DFT results

Q: What does HSE06 give for Cs1 In2 Rb3 Te4 Tl2 (Pm)?
A: The hole effective mass (harmonic mean over directions) is 0.817 m0 and the ΔE_mix vs. Pm Cs2TlInTe2 and Pm Rb2TlInTe2 is 1.187 meV/atom.

Q: What does r2SCAN+SOC give for ruthenium monosilicide (P4/nmm)?
A: The electronic density of states near the Fermi level (within about 0.2 eV) is 0.467 states/eV per atom.

Task: estimate the MACE-MPA-0 (machine-learned potential) result for N4 Ta1 V1 Zr2 (P3m1).
Answer: min. optical phonon freq. at Γ (imag. as negative) 86.96 cm-1

Q: What does HSE06 give for InSnSb (P3m1)?
A: The volume per atom is 29.3 Å³ per atom.

Q: What does PBEsol give for Al4 C2 S1 Se1 (I-4)?
A: The volume per atom is 15.8 Å³ per atom.

Q: What does DD-RSH-CAM give for wolframite-type InVO4 (P2/c) (-1.5% biaxial strain in the (001) plane)?
A: The calculated minimum vertical band gap is 3.971 eV.

Task: estimate the LDA result for pyrite-type platinum dibismuthide (Pa-3).
Answer: electronic density of states near the Fermi level (within about 0.4 eV) 0.371 states/eV per atom

Task: estimate the PBEsol result for SnGeSe4 (C2) (-2% uniaxial strain along [100]) (remark: without LO-TO splitting).
Answer: highest optical phonon frequency at Γ 277 cm-1